* Tl2Y2S3O in Pm, on the lattice of K2Y2S3O: MS2 m_e* 0.65 mₑ
* hexagonal CoGeW in #189: GGA-PBEsol spin polarization near E_F -19.77 %, max. atomic spin moment m_s 0.508 μB
* Y3TaO7 in C2221, +2% uniaxial strain along [010], other dimensions held: optB88-vdW theoretical band gap 3.55 eV
* vacancy-ordered double perovskite rubidium hexabromostannate(IV) in #225, +0.5% biaxial strain in the (110) plane: HSE06@PBE theoretical minimum direct energy gap 2.322 eV
* monoclinic ordered CoPdSi₀.₅Ge₀.₅ in #6: PET-OMat-S (machine-learned potential) mean atomic volume 13.1 Å³/atom
* HfSn2S6 in C2/m: rev-vdW-DF2 mean atomic volume 23.0 Å³/atom
* orthorhombic AlCo₂O₄ in #74: PBE+U unit-cell parameter a 5.751 Å, unit cell dimension b 5.790 Å, unit cell dimension c 8.150 Å
* monoclinic AlIn₅N₃Sb₃ in #6: DFT-LDA (remark: doubtful: it includes the strain energy of another functional's geometry) ΔH_f 0.02 eV/atom
* trigonal PtS₄Ti in #156, on the lattice of SnPtS4: LDA (VWN) (remark: doubtful: the gap is so narrow that the bands may be crossed or inverted) theoretical band gap 0.09 eV
* α-cristobalite SiO2 in P41212: r²SCAN theoretical band gap 6.34 eV [experiment: SiO2 (amorphous): band gap = 8.9 eV (approximate)]
* MoS2, sheet, -1.5% uniaxial strain along a shortest lattice vector: HSE theoretical minimum direct energy gap 2.239 eV
* In3GaSe3S in P3m1: r2SCAN+rVV10 elastic stiffness coefficient c13 12.23 GPa, elastic stiffness coefficient c33 32.88 GPa, elastic stiffness coefficient c44 9.56 GPa, Poisson's ratio (Hill) 0.263